* Tl-2201 (Tl2Ba2CuO6) in I4/mmm, tetragonal, +1.5% biaxial strain in the (100) plane: PBE highest spin magnetic moment among all atomic sites 0.043 Bohr magnetons, E(ε) − E(0) 2.308 meV/atom
* MnBr2, two-dimensional crystal, +0.5% biaxial strain in its plane: r2SCAN highest spin magnetic moment among all atomic sites 4.528 Bohr magnetons, E(ε) − E(0) 0.306 meV/atom, avg. in-plane σ_2D (tension > 0) 0.225 N/m